## ordered LaIr2As0.5P1.5 (P-4m2, no. 115), Sn replacing As (SnAs), 1 in 4
HSE06 results
remark: doubtful: it includes the strain energy of another functional's geometry
substitution energy: 1.77 eV

## φ-AgIn2 (I4/mcm, no. 140), As replacing In (AsIn), 1 in 16
MS0 results
remark: doubtful: it includes the strain energy of another functional's geometry
substitution energy: 0.37 eV

## AgIn5 (I4/mcm, no. 140), Sn replacing In (SnIn) (9-fold site), 1 in 20
r2SCAN results
remark: doubtful
substitution energy: 0.35 eV

## akimotoite (magnesium metasilicate) (R-3, no. 148), Zr replacing Mg (ZrMg), 1 in 8
MS-PBEl results
substitution energy: 4.24 eV

## Cu2SnCl6 (R3), I substituting for Cl (site 2 of 2), 1 in 24
HSE06+D3(BJ) results
substitution energy: 0.56 eV

## Co3NiAs3S5 (R3), Zn substituting for Co, 1 in 6
LDA results
remark: doubtful: it includes the strain energy of another functional's geometry
substitution energy: 1.28 eV

## Sr5Ge3 (I4/mcm), Sb substituting for Ge (9-fold site), 1 in 12
rev-vdW-DF2 results
remark: doubtful: it includes the strain energy of another functional's geometry
substitution energy: -0.86 eV

## Ag5Pb2O6 (P-31m, no. 162), C replacing O (CO), 1 in 12
r2SCAN results
substitution energy: 4.98 eV

## Al2B4N5As (R3), Ge substituting for Al (site 2 of 2), 1 in 8
SevenNet-l3i5 (machine-learned potential) results
substitution energy: 3.57 eV

## EuAu5 (P6/mmm, no. 191), Sr replacing Eu (SrEu), 1 in 6
PET-OMat-S (machine-learned potential) results
substitution energy: -0.04 eV

## La3SnO3 (C2/m), Ga substituting for Sn, 1 in 4
PBEsol results
remark: doubtful
substitution energy: 0.82 eV

## Mg6RhIn2 (P31m), Cd substituting for In, 1 in 12
r²SCAN+SOC results
remark: doubtful: it includes the strain energy of another functional's geometry
substitution energy: 0.23 eV

## Sn6Ge3Si5 (Cm, no. 8), Ga replacing Sn (GaSn) (site 3 of 6), 1 in 18
SOGGA results
remark: doubtful: it includes the strain energy of another functional's geometry
substitution energy: -0.28 eV

## RuCu3O6 (R-3), Rh substituting for Ru (site 1 of 2), 1 in 4
r2SCAN results
remark: doubtful
substitution energy: 1.26 eV

## MgGa2SnN4 (I-42m, no. 121), Bi replacing Sn (BiSn), 1 in 4
HSE06 results
remark: doubtful: it includes the strain energy of another functional's geometry
substitution energy: 3.15 eV

## PtPd9Bi2 (P4/mmm, no. 123), Zn replacing Pd (ZnPd) (site 2 of 4), 1 in 18
r2SCAN results
substitution energy: -0.32 eV

## dicalcium stannate (Ca2SnO4) (Pbam, no. 55), Ge replacing Sn (GeSn), 1 in 8
r2SCAN results
substitution energy: 0.51 eV

## Cs2Rb2HgBi2 (R-3m, no. 166), Te replacing Bi (TeBi), 1 in 8
HSE06 results
substitution energy: -0.70 eV

## NbW2C3 (P-6m2, no. 187), S replacing C (SC) (next to 6 W), 1 in 12
PBEsol results
substitution energy: -0.17 eV

## Cu2ZnSnS4 (I-4), Mn substituting for Zn, 1 in 4
r²SCAN+rVV10 results
substitution energy: -0.26 eV

## Ta2GaC MAX phase (P63/mmc), Bi substituting for Ga, 1 in 8
r2SCAN results
substitution energy: 2.32 eV

## ordered Ge0.5Si5.5C (R3m, no. 160), P replacing C (PC) (site 1 of 2), 1 in 6
MACE-MPA-0 (machine-learned potential) results
substitution energy: -2.09 eV

## SrTl2SnCl6 (R3), Se substituting for Cl (site 2 of 2), 1 in 18
HSE06 results
substitution energy: 2.43 eV

## CaPdAlSi2 (I-4m2, no. 119), Ga replacing Si (GaSi), 1 in 18
HSE06 results
substitution energy: -0.03 eV

## MgZnGaAl2 (I4mm, no. 107), In replacing Mg (InMg), 1 in 5
HSE06 results
substitution energy: 0.47 eV

## SrNiCuZn (R3m, no. 160), Co replacing Ni (CoNi), 1 in 8
PBEsol results
substitution energy: 0.76 eV

## ordered Cd0.625Hg0.375Se0.5Te0.5 (Pm, no. 6), Cl replacing Te (ClTe) (site 1 of 4), 1 in 8
PBEsol results
remark: doubtful
substitution energy: -0.16 eV

## Ga5Al2As5Sb2 (P1), Sn substituting for Ga (site 1 of 5), 1 in 10
HSE06 results
remark: doubtful: it includes the strain energy of another functional's geometry
substitution energy: 1.66 eV

## MgRu6As4 (P-6m2, no. 187), Pt replacing Ru (PtRu) (4-fold site), 1 in 18
SevenNet-l3i5 (machine-learned potential) results
substitution energy: -0.75 eV

## Ti2Ir6B (Fm-3m, no. 225), vanadium replacing Ti, 1 in 8
optB88-vdW results
remark: doubtful: it includes the strain energy of another functional's geometry
substitution energy: 1.71 eV

## RuCo2CuAl4 (P4/mmm, no. 123), Ni replacing Co (NiCo) (site 1 of 2), 1 in 8
PBEsol results
substitution energy: -0.21 eV

## PtCuTe4 (P2/m, no. 10), Co replacing Cu (CoCu), 1 in 8
r2SCAN results
substitution energy: -0.38 eV